First-principles data

Calculations on the etch step *OH + *OH → *O + H2O(g) (H2O forming from OH and a neighbouring OH; once the site has reacted with 2 HCl) on clean RuO2(110) slab (A = 1.18 nm² per surface cell) with r2SCAN+rVV10 (remark: r2SCAN+rVV10's magnetism here may be an artefact; the initial surface may have a lower form) yield a zero-point correction to the activation barrier of -0.16 eV and a zero-point correction to the reaction energy (to the separated products) of -0.16 eV.